DFT results

r²SCAN+rVV10 predicts that a top Mg atom (originally bonded to 5 Cl) carrying 2 CF3COO (the surface has 2 Cl fewer) on MgCl2(10-14) (1.56 nm² slab cell) has a Mg Bader charge of 1.76 e, a total net charge on the ligands (Bader) of -1.84 e, a distance the Mg atom is displaced outwards of 0.07 angstrom, a d_min(Mg–surface) of 2.37 angstrom and a number of surface bonds retained by the Mg atom of 3.

PBEsol ΔSCF on r²SCAN+rVV10 geometries gives a C atom (in C4H10AlO; bonded to 3 H and C; 3.7 Å above the adsorbate-free surface's top heavy atom) of reacted AlMe2(OiPr) (split into C4H10AlO (on Mo) and CH3 (on Mo)) on bare Mo(110) (coverage 0.89 per nm²) (remark: not checked against measurements; other products may be lower) a core-level C 1s binding-energy shift (relative to C bonded to 3 H and C in gaseous AlMe2(OiPr), after adding the adsorbate-free surface's work function) of -0.44 eV.